First-principles data

La₄Pd₃Ga (Pmm2, orthorhombic) / r²SCAN / electrons per atom (filled shells, La 5d): 2.1 / band centre from the Fermi level (filled shells, La 5d): -1.98 eV / electrons per atom (filled shells, La 4f): 0.2 / band centre from the Fermi level (filled shells, La 4f): -1.91 eV / electrons per atom (filled shells, Pd 4d): 9.2 / band centre from the Fermi level (filled shells, Pd 4d): -3.35 eV
Y₂Cu₃Si (Pmm2, orthorhombic) / r²SCAN / electrons per atom (filled shells, Y 4d): 2.2 / band centre from the Fermi level (filled shells, Y 4d): -2.37 eV / electrons per atom (filled shells, Cu 3d): 9.7 / band centre from the Fermi level (filled shells, Cu 3d): -3.31 eV / electrons per atom (filled shells, Si 3p): 3.3 / band centre from the Fermi level (filled shells, Si 3p): -2.75 eV
Y2TiRh4P3 (P-4m2) / r²SCAN / electrons per atom (filled shells, P 3p): 3.6 / band centre from the Fermi level (filled shells, P 3p): -4.74 eV
FrMnCl₃ (P6₃/mmc, hexagonal) / r²SCAN+U+rVV10 / electrons per atom (filled shells, Mn 3d): 5.2 / band centre from the valence band top (filled shells, Mn 3d): -2.66 eV / electrons per atom (filled shells, Cl 3p): 5.7 / band centre from the valence band top (filled shells, Cl 3p): -2.11 eV
TmNiGe (Pnma) / r²SCAN / electrons per atom (filled shells, Tm 5d): 2.2 / band centre from the Fermi level (filled shells, Tm 5d): -2.81 eV / electrons per atom (filled shells, Ni 3d): 8.8 / band centre from the Fermi level (filled shells, Ni 3d): -1.92 eV / electrons per atom (filled shells, Ge 4s): 1.3 / band centre from the Fermi level (filled shells, Ge 4s): -9.08 eV
SrY₂S₃ (Immm, orthorhombic) / r²SCAN / electrons per atom (filled shells, Y 4d): 2.1 / electrons per atom (filled shells, S 3p): 4.9 / band centre from the Fermi level (filled shells, S 3p): -5.16 eV
Ba₂ScBi₂ (Ibam, orthorhombic) / r²SCAN+rVV10 / electrons per atom (filled shells, Ba 5p): 6.0 / band centre from the Fermi level (filled shells, Ba 5p): -14.72 eV / electrons per atom (filled shells, Sc 3d): 1.9 / band centre from the Fermi level (filled shells, Sc 3d): -1.65 eV / electrons per atom (filled shells, Bi 6s): 1.8 / band centre from the Fermi level (filled shells, Bi 6s): -10.91 eV
ordered BaZr₀.₇₅Ti₀.₂₅O₃ (I4mm, tetragonal) / r²SCAN / electrons per atom (filled shells, Ba 5p): 5.9 / band centre from the valence band top (filled shells, Ba 5p): -10.55 eV / electrons per atom (filled shells, Zr 4d): 1.9 / band centre from the valence band top (filled shells, Zr 4d): -2.89 eV / electrons per atom (filled shells, Ti 3d): 2.0 / band centre from the valence band top (filled shells, Ti 3d): -2.63 eV
LiTl₂Np₃O₁₂ (R3̄m, rhombohedral) / r²SCAN / electrons per atom (filled shells, Tl 6s): 1.9 / band centre from the valence band top (filled shells, Tl 6s): -3.68 eV / electrons per atom (filled shells, Tl 6p): 0.3 / band centre from the valence band top (filled shells, Tl 6p): -2.97 eV / electrons per atom (filled shells, Np 6d): 1.7 / band centre from the valence band top (filled shells, Np 6d): -3.73 eV
Ca₅Zr₃F₂₂ (P2₁2₁2, orthorhombic) / r²SCAN / electrons per atom (filled shells, Zr 4d): 1.4 / band centre from the valence band top (filled shells, Zr 4d): -3.26 eV / electrons per atom (filled shells, F 2p): 5.7 / band centre from the valence band top (filled shells, F 2p): -1.76 eV
Hf₄Nb₂In₃C₃ (C2/c, monoclinic) / r²SCAN / electrons per atom (filled shells, Hf 5d): 2.9 / band centre from the Fermi level (filled shells, Hf 5d): -3.01 eV / electrons per atom (filled shells, Nb 4d): 4.1 / band centre from the Fermi level (filled shells, Nb 4d): -2.93 eV / electrons per atom (filled shells, In 5s): 1.1 / band centre from the Fermi level (filled shells, In 5s): -5.71 eV
Y₂GeTe (R3̄m, rhombohedral) / r²SCAN+rVV10 / electrons per atom (filled shells, Y 4d): 2.0 / electrons per atom (filled shells, Ge 4s): 1.4 / band centre from the Fermi level (filled shells, Ge 4s): -7.79 eV / electrons per atom (filled shells, Ge 4p): 3.3 / band centre from the Fermi level (filled shells, Ge 4p): -1.34 eV / electrons per atom (filled shells, Te 5s): 1.7
V5AlC2 (Immm) / r²SCAN / electrons per atom (filled shells, V 3d): 3.9 / band centre from the Fermi level (filled shells, V 3d): -2.21 eV / electrons per atom (filled shells, Al 3p): 2.5 / band centre from the Fermi level (filled shells, Al 3p): -2.91 eV / electrons per atom (filled shells, C 2p): 3.4 / band centre from the Fermi level (filled shells, C 2p): -4.37 eV
BaZrF₆ (R3̄, rhombohedral) / r²SCAN / electrons per atom (filled shells, Ba 5p): 6.0 / band centre from the valence band top (filled shells, Ba 5p): -8.16 eV / electrons per atom (filled shells, Zr 4d): 1.5 / band centre from the valence band top (filled shells, Zr 4d): -2.23 eV / electrons per atom (filled shells, F 2p): 5.6 / band centre from the valence band top (filled shells, F 2p): -1.13 eV
Cu₃ZnV₄O₁₄ (P1, triclinic) / r²SCAN+U / electrons per atom (filled shells, Cu 3d): 9.1 / band centre from the valence band top (filled shells, Cu 3d): -3.22 eV / electrons per atom (filled shells, Zn 3d): 9.9 / band centre from the valence band top (filled shells, Zn 3d): -4.33 eV / electrons per atom (filled shells, V 3d): 2.9 / band centre from the valence band top (filled shells, V 3d): -3.45 eV
La₂MgAl₂ (Cmmm, orthorhombic) / r²SCAN / electrons per atom (filled shells, La 5d): 2.5 / band centre from the Fermi level (filled shells, La 5d): -1.29 eV / electrons per atom (filled shells, La 4f): 0.1 / band centre from the Fermi level (filled shells, La 4f): -0.92 eV / electrons per atom (filled shells, Al 3p): 2.2 / band centre from the Fermi level (filled shells, Al 3p): -1.83 eV